Computed values

Nb, biaxially strained by +1% in the (001) plane / hybrid DFT (HSE06) / theoretical band gap: 0.00 eV [measured: unstrained Nb (Im-3m): band gap 0 eV (a metal, no gap)]
AgMnInS3 [P1], +2% biaxial strain in the (001) plane, other dimensions held / PBEsol+DMFT / theoretical band gap: 1.02 eV